With LAK + Boltzmann transport with a constant mean free path, we obtain for CaNi2Zn3 (space group P6/mmm) (r2SCAN structure) (remark: not checked against measurements) a Δρ_⊥/ρ_0 (orbital, averaged over three axes, Bλ = 100 T·nm) of 6.8 %, a Δρ_⊥/ρ_0 (orbital, averaged over three axes, Bλ = 1000 T·nm) of 96 %, an orbital Δρ_∥/ρ_0 averaged over three axes at Bℓ = 100 T·nm of 3.3 % and an orbital Δρ_∥/ρ_0 averaged over three axes at Bℓ = 1000 T·nm of 36 %.
With LAK on r2SCAN geometries, we obtain for an O atom (bonded to 1 In and 3 Zn at 2.01 to 2.23 Å) in a-In–Ga–Zn–O with cation ratio In:Ga:Zn = 1:3:6 (defect-free, melt-quenched sample 2) (remark: such values missed their lab check; a learned potential made the glass) a ¹⁷O quadrupole coupling constant (C_Q) of -2.54 MHz.
With ωB97M-V//ωB97X-D3(BJ), we obtain for gaseous LaCp (name: (cyclopentadienyl)lanthanum) (remark: a ground state's spin is unsure; spin-contaminated; not a one-electron transition, so may not be a spectrum's first strong band) a La 6s character of the orbital vacated on vertical ionization of 65 %, a La 5d character of the orbital vacated on vertical ionization of 28 %, a contribution from outside the free atoms' occupied shells to the orbital emptied by vertical ionisation of 6 % and an RMS radius of the orbital vacated by vertical ionization of 2.4 Å.
With HSE06 on r2SCAN geometries, we obtain for an In atom (bonded to 5 O at 2.10 to 2.20 Å) in amorphous In-Zn oxide (In:Zn = 5:1) (defect-free, quenched sample 2) (remark: such values missed their lab check, which had only other elements; a learned potential made the glass) a QCC C_Q for In-115 of 245 MHz.
Calculations on Zn on In's site in zinc-blende InSb (space group F-43m) (with the pure elements as reservoirs) with r2SCAN+rVV10 with HSE06 band edges (remark: an unsure finite-size correction; not checked against measurements) yield a defect formation energy with E_F halfway between the VBM and CBM of 0.55 eV and a preferred defect charge q with the electron chemical potential at mid-gap of -1 e.
With r2SCAN+rVV10, we obtain for the ligand transfer F* + SiCl3(CH3) → Cl* + SiFCl2(CH3), which hands Cl to a top Al atom (originally bonded to 3 O and 3 F) on fluorinated α-phase Al2O3(0001) with 15.3 F per square nanometre (1.37 nm² supercell) (remark: a surface atom is also pulled from its site; the product has a lower form) a zero-point correction to ΔE_r, non-interacting reactants to non-interacting products of -0.02 eV.
With PBE0-D3(BJ), we obtain for the gas-phase reaction Nb(OiPr)5 + NH3 → Nb(NH2)(OiPr)4 + iPrOH an imaginary frequency of the transition state (absolute value) of 872 cm^-1, a transition-state N-H bond length (bond being broken) of 1.343 Å, a transition-state Nb-O bond length (bond being broken) of 2.274 Å, a forming O-H bond length in the transition state of 1.158 Å and a forming Nb-N bond length in the transition state of 2.217 Å.
With DFT (r2SCAN), we obtain for a Ga atom (bonded to 4 O; 3.08 Å from the defect) (the higher in shift of 2 such) at an O vacancy holding two H (charge 0; as two H on metals; the missing O was bonded to 2 In and 2 Ga; nearest metals Ga at 1.8 Å, In at 2.1 Å, Ga at 2.4 Å, In at 2.5 Å and In at 3.6 Å) in a-InGaZnO4 obtained at a quenching rate of 270 K ps⁻¹ (remark: not checked against measurements; a learned potential made the glass; with the core hole its sign may differ) an initial-state ΔBE(Ga 1s) vs. the Ga mean in the defect-free film of 0.21 eV and a Ga 1s BE shift (initial state only, same atom, defective minus pristine) of 0.05 eV.